perovskite LaLuO3, (110) film at 0% biaxial strain, space group P-1, pseudocubic axes a ≤ b, single domain at 0 K and fixed strain; r2SCAN+rVV10 with PBEsol's Born charges and ε∞ (remark: not checked against measurements); static relative permittivity ε_r (lowest principal value) 26.3; intermediate principal static dielectric constant 29.4; static dielectric constant κ along the highest-permittivity principal axis 33.8
SrZrO₃ perovskite (1 Sc replacing Zr, 1 H interstitial, 8-f.u. cell), lowest arrangement found, stress-free, space group P1, pseudocubic axes a ≤ b ≤ c, single domain at 0 K and fixed strain; DFT-LDA (remark: the same calculation in r2SCAN+rVV10 missed its lab check; the cell is polar, so this may be a frozen ferroelectric's response); static relative permittivity ε_r (lowest principal value) 27.0; intermediate principal static dielectric constant 29.5; static dielectric constant κ along the highest-permittivity principal axis 34.7